half-Heusler NiSbSc, (100) facet, half a layer of Ni termination above ScSb by r²SCAN -> outward relaxation of surface Ni atoms relative to the slab center -0.36 angstrom
Ba5OSb2Se [P4/mmm], (001) facet, Ba termination above Sb, from the bulk band edges by r2SCAN+rVV10 -> E_vac − E_CBM 2.30 eV
La2O6PtZn [P21/c], point defect V_La by HSE -> E(2-/3-) - E_VBM 0.80 eV, E_CBM - E(2-/3-) 2.54 eV
C12H10Cl2Cu2N2 [P21/c] by HSE -> calculated monolayer bandgap Eg 1.05 eV